Calculated properties

CrN in I4/m by DFT (r2SCAN) -> n(Cr 3d) per atom summed over filled states 4.6, centroid of the occupied Cr 3d PDOS (E_F = 0) -3.11 eV, n(N 2p) per atom summed over filled states 4.0, centroid of the occupied N 2p PDOS (E_F = 0) -5.49 eV
Sc5ZrAu6 in Immm by DFT (r2SCAN) -> n(Sc 3d) per atom summed over filled states 1.9, centroid of the occupied Sc 3d PDOS (E_F = 0) -2.39 eV, n(Zr 4d) per atom summed over filled states 3.2, centroid of the occupied Zr 4d PDOS (E_F = 0) -1.85 eV, n(Au 5d) per atom summed over filled states 9.6, centroid of the occupied Au 5d PDOS (E_F = 0) -5.17 eV
TiTa6Mo2 in C2/m by DFT (r2SCAN) -> n(Ti 3d) per atom summed over filled states 2.8, centroid of the occupied Ti 3d PDOS (E_F = 0) -1.31 eV, n(Ta 5d) per atom summed over filled states 4.0, centroid of the occupied Ta 5d PDOS (E_F = 0) -1.90 eV, n(Mo 4d) per atom summed over filled states 5.4, centroid of the occupied Mo 4d PDOS (E_F = 0) -1.92 eV
Mn4OF6 in P63mc by r2SCAN+U -> n(Mn 3d) per atom summed over filled states 5.1, occupied Mn 3d band center relative to the valence band maximum -2.33 eV, n(O 2p) per atom summed over filled states 5.3, occupied O 2p band center relative to the valence band maximum -2.79 eV, n(F 2p) per atom summed over filled states 5.7, occupied F 2p band center relative to the valence band maximum -4.92 eV
CaYIO6 in P-31c by DFT (r2SCAN) -> n(Y 4d) per atom summed over filled states 1.1, occupied Y 4d band center relative to the valence band maximum -2.53 eV, n(I 5p) per atom summed over filled states 1.4, occupied I 5p band center relative to the valence band maximum -5.73 eV, n(O 2p) per atom summed over filled states 5.0, occupied O 2p band center relative to the valence band maximum -1.94 eV
La6Si2AsTe3 in C2/m by r2SCAN+rVV10 -> n(La 5d) per atom summed over filled states 2.0, n(La 4f) per atom summed over filled states 0.2, centroid of the occupied La 4f PDOS (E_F = 0) -1.83 eV, n(Si 3p) per atom summed over filled states 3.1, centroid of the occupied Si 3p PDOS (E_F = 0) -1.19 eV, n(As 4s) per atom summed over filled states 1.5
AgInGeS3 in Cmcm by DFT (r2SCAN) -> n(Ag 4d) per atom summed over filled states 9.8, occupied Ag 4d band center relative to the valence band maximum -3.79 eV, n(In 5s) per atom summed over filled states 0.9, occupied In 5s band center relative to the valence band maximum -6.37 eV, n(In 5p) per atom summed over filled states 1.6, n(Ge 4s) per atom summed over filled states 1.8
Cs2NaPuF6 in Fm-3m by r2SCAN+U -> n(F 2p) per atom summed over filled states 5.6, occupied F 2p band center relative to the valence band maximum -4.95 eV
BaAcInS4 in P21/m by r2SCAN+rVV10 -> n(Ac 5f) per atom summed over filled states 0.5, occupied Ac 5f band center relative to the valence band maximum -2.82 eV, n(S 3p) per atom summed over filled states 4.8, occupied S 3p band center relative to the valence band maximum -1.90 eV
Sr2PdAuIn4 in Amm2 by DFT (r2SCAN) -> n(Pd 4d) per atom summed over filled states 9.4, centroid of the occupied Pd 4d PDOS (E_F = 0) -3.12 eV, n(Au 5d) per atom summed over filled states 9.6, centroid of the occupied Au 5d PDOS (E_F = 0) -5.05 eV, n(In 5s) per atom summed over filled states 1.3, centroid of the occupied In 5s PDOS (E_F = 0) -5.51 eV
K5V3F14 in Cccm by r2SCAN+U -> n(K 3p) per atom summed over filled states 6.0, occupied K 3p band center relative to the valence band maximum -12.63 eV, n(V 3d) per atom summed over filled states 2.9, occupied V 3d band center relative to the valence band maximum -2.44 eV, n(F 2p) per atom summed over filled states 5.7, occupied F 2p band center relative to the valence band maximum -4.69 eV
Nb4Re in R-3m by DFT (r2SCAN) -> n(Nb 4d) per atom summed over filled states 4.2, centroid of the occupied Nb 4d PDOS (E_F = 0) -1.97 eV, n(Re 5d) per atom summed over filled states 5.9, centroid of the occupied Re 5d PDOS (E_F = 0) -2.40 eV
CrFe2Ru in P4/mmm by DFT (r2SCAN) -> n(Cr 3d) per atom summed over filled states 5.0, centroid of the occupied Cr 3d PDOS (E_F = 0) -2.45 eV, n(Fe 3d) per atom summed over filled states 6.6, centroid of the occupied Fe 3d PDOS (E_F = 0) -2.93 eV, n(Ru 4d) per atom summed over filled states 7.5, centroid of the occupied Ru 4d PDOS (E_F = 0) -2.64 eV
Tl2NpGeS4 in P2/m by r2SCAN+rVV10 -> n(Ge 4s) per atom summed over filled states 1.9, occupied Ge 4s band center relative to the valence band maximum -6.19 eV, n(Ge 4p) per atom summed over filled states 1.7, n(S 3p) per atom summed over filled states 4.5, occupied S 3p band center relative to the valence band maximum -2.76 eV
YFe2Al2C in P4/mmm by DFT (r2SCAN) -> n(C 2p) per atom summed over filled states 3.3, centroid of the occupied C 2p PDOS (E_F = 0) -4.53 eV
Ba5Ca2 in I4/mmm by DFT (r2SCAN) -> n(Ba 5p) per atom summed over filled states 6.0, centroid of the occupied Ba 5p PDOS (E_F = 0) -14.65 eV
PaI3Br in C2/m by r2SCAN+rVV10 -> n(Pa 6d) per atom summed over filled states 2.3, n(Pa 5f) per atom summed over filled states 1.8, occupied Pa 5f band center relative to the valence band maximum -0.88 eV, n(I 5p) per atom summed over filled states 5.1, occupied I 5p band center relative to the valence band maximum -2.36 eV, n(Br 4p) per atom summed over filled states 5.2
Rh5Pt6Cu in Immm by DFT (r2SCAN) -> n(Rh 4d) per atom summed over filled states 8.2, centroid of the occupied Rh 4d PDOS (E_F = 0) -2.79 eV, n(Pt 5d) per atom summed over filled states 8.9, centroid of the occupied Pt 5d PDOS (E_F = 0) -3.74 eV, n(Cu 3d) per atom summed over filled states 9.7, centroid of the occupied Cu 3d PDOS (E_F = 0) -2.42 eV
Zr2Nb3Ga4 in P21/c by DFT (r2SCAN) -> n(Ga 4p) per atom summed over filled states 2.3, centroid of the occupied Ga 4p PDOS (E_F = 0) -2.29 eV
Na3AgU2Se6 in C2/m by r2SCAN+rVV10 -> n(Ag 4d) per atom summed over filled states 9.9, centroid of the occupied Ag 4d PDOS (E_F = 0) -3.75 eV, n(U 6d) per atom summed over filled states 2.4, n(U 5f) per atom summed over filled states 2.9, centroid of the occupied U 5f PDOS (E_F = 0) -1.05 eV, n(Se 4p) per atom summed over filled states 4.7
YSc2CuAl3Ge2 in Amm2 by DFT (r2SCAN) -> n(Y 4d) per atom summed over filled states 2.3, centroid of the occupied Y 4d PDOS (E_F = 0) -2.70 eV, n(Sc 3d) per atom summed over filled states 1.9, centroid of the occupied Sc 3d PDOS (E_F = 0) -2.11 eV, n(Cu 3d) per atom summed over filled states 9.7, centroid of the occupied Cu 3d PDOS (E_F = 0) -4.09 eV
Rh4AsP in R-3m by DFT (r2SCAN) -> n(Rh 4d) per atom summed over filled states 8.2, centroid of the occupied Rh 4d PDOS (E_F = 0) -2.81 eV, n(As 4s) per atom summed over filled states 1.5, centroid of the occupied As 4s PDOS (E_F = 0) -12.79 eV, n(As 4p) per atom summed over filled states 3.3, centroid of the occupied As 4p PDOS (E_F = 0) -5.49 eV
MgPd2As in Cmcm by DFT (r2SCAN) -> n(Pd 4d) per atom summed over filled states 9.3, centroid of the occupied Pd 4d PDOS (E_F = 0) -3.43 eV, n(As 4s) per atom summed over filled states 1.7, centroid of the occupied As 4s PDOS (E_F = 0) -11.75 eV, n(As 4p) per atom summed over filled states 3.8, centroid of the occupied As 4p PDOS (E_F = 0) -4.55 eV
Ca2Ir3PdGa4 in P-4m2 by DFT (r2SCAN) -> n(Ga 4p) per atom summed over filled states 2.2, centroid of the occupied Ga 4p PDOS (E_F = 0) -3.43 eV
C4H6N4O4 in P-1 by r2SCAN+rVV10 -> n(C 2p) per atom summed over filled states 2.3, occupied C 2p band center relative to the valence band maximum -5.66 eV, n(H 1s) per atom summed over filled states 0.5, occupied H 1s band center relative to the valence band maximum -7.09 eV, n(O 2p) per atom summed over filled states 4.5, occupied O 2p band center relative to the valence band maximum -3.28 eV
K2Na3InO4 in Pnnm by DFT (r2SCAN) -> n(K 3p) per atom summed over filled states 6.0, occupied K 3p band center relative to the valence band maximum -12.70 eV, n(In 5s) per atom summed over filled states 0.8, occupied In 5s band center relative to the valence band maximum -5.25 eV, n(In 5p) per atom summed over filled states 0.9, occupied In 5p band center relative to the valence band maximum -1.64 eV
Na2ThGeSe4 in P2/m by r2SCAN+rVV10 -> n(Th 6d) per atom summed over filled states 2.3, n(Th 5f) per atom summed over filled states 0.6, occupied Th 5f band center relative to the valence band maximum -1.60 eV, n(Ge 4s) per atom summed over filled states 1.9, occupied Ge 4s band center relative to the valence band maximum -6.29 eV, n(Ge 4p) per atom summed over filled states 1.8
LaIrZn in Pnma by DFT (r2SCAN) -> n(La 5d) per atom summed over filled states 2.4, centroid of the occupied La 5d PDOS (E_F = 0) -2.76 eV, n(La 4f) per atom summed over filled states 0.2, centroid of the occupied La 4f PDOS (E_F = 0) -1.90 eV, n(Ir 5d) per atom summed over filled states 8.2, centroid of the occupied Ir 5d PDOS (E_F = 0) -2.30 eV
Ni2InTe in Pbcm by DFT (r2SCAN) -> n(Te 5s) per atom summed over filled states 1.8, centroid of the occupied Te 5s PDOS (E_F = 0) -12.49 eV, n(Te 5p) per atom summed over filled states 4.2, centroid of the occupied Te 5p PDOS (E_F = 0) -4.67 eV
CsHoSnCl6 in P312 by r2SCAN+rVV10 -> n(Cl 3p) per atom summed over filled states 5.5, occupied Cl 3p band center relative to the valence band maximum -2.41 eV
C22H28MgN2O10 in P-1 by r2SCAN+rVV10 -> n(O 2p) per atom summed over filled states 4.9, occupied O 2p band center relative to the valence band maximum -3.50 eV
Ba2Pd3Al9 in C2/c by DFT (r2SCAN) -> n(Ba 5p) per atom summed over filled states 5.9, centroid of the occupied Ba 5p PDOS (E_F = 0) -13.12 eV, n(Pd 4d) per atom summed over filled states 9.3, centroid of the occupied Pd 4d PDOS (E_F = 0) -3.85 eV, n(Al 3p) per atom summed over filled states 2.3, centroid of the occupied Al 3p PDOS (E_F = 0) -3.19 eV